Simulation summary

Within MS-PBEl, Ti<sub>3</sub>NbSe<sub>8</sub> (space group P-6m2) (remark: doubtful: it includes the strain energy of another functional's geometry) is found to have an E<sub>form</sub> of -0.95 eV/atom. FeZn<sub>2</sub>Ag (space group P4/mmm) was studied in PBEsol, where its magnetization M equals 0.49 Bohr magnetons per atom. Within PET-OMat-S (machine-learned potential), K<sub>2</sub>AgCoCl<sub>6</sub> (space group P-3m1) is found to have an atomic volume of 28.1 Å^3/atom. AsS2 (space group C2/m) (-1% uniaxial strain along [010]) was studied in HSE06+D3, where its calculated band gap E<sub>g</sub> equals 1.54 eV. Within r2SCAN, In<sub>3</sub>NAs<sub>2</sub> (space group P3m1) (external pressure of 1 GPa) is found to have a (V − V<sub>0</sub>)/V<sub>0</sub> of -1.406 %. WNb<sub>2</sub>S<sub>6</sub> (space group P-6m2) was studied in GFN1-xTB (tight binding) (remark: doubtful: it relaxed to a cell whose proportions differ from the given one's by over 8%), where its bulk modulus B equals 62 GPa. cubic perovskite PbHfO<sub>3</sub> was studied in HLE16, where its effective mass of electrons equals 0.38 mₑ. Within rVV10, WMo3S7Se (space group P3m1) is found to have a Voigt–Reuss–Hill shear modulus of 35.94 GPa, a Young's modulus (Voigt–Reuss–Hill average) of 89.12 GPa, an elastic constant C<sub>11</sub> of 205.1 GPa, an elastic constant C<sub>12</sub> of 52.42 GPa and an elastic constant C<sub>13</sub> of 13.13 GPa.